Calculated properties

compound, case, theory, remark, 2D switchable OOP polarization (half the absolute change in dipole moment per area) [pC/m], interlayer binding energy for AbA CaC stacking [meV/Å²], energy barrier for sliding out of AbA CaC stacking [meV per unit cell], barrier height per area ΔE/A for sliding out of AbA CaC stacking [meV/Å²], sliding barrier (out of AbA BcB stacking) [meV per unit cell], maximum lateral restoring force per unit area for interlayer sliding out of AbA CaC stacking [MPa]
a bilayer of WSSe (Se-W-S from the bottom) on MoSSe (S-Mo-Se from the bottom) sliding from AbA BcB to AbA CaC stacking, "sites lettered from the bottom, anions in capitals, strained to a common lattice", r²SCAN+rVV10, not checked against measurements, 0.316, 21.21, 13.35, 1.472, 12.52, 394